* CdSiP2 in I-42d: PBEsol elastic constant C44 54.27 GPa, Poisson's ratio (Hill average) 0.290, longitudinal speed of sound in a polycrystal 5.831 km/s, transverse speed of sound in a polycrystal 3.171 km/s, elastic Debye temperature 382.3 K [expt.: Debye temperature = 282 K (chalcopyrite)]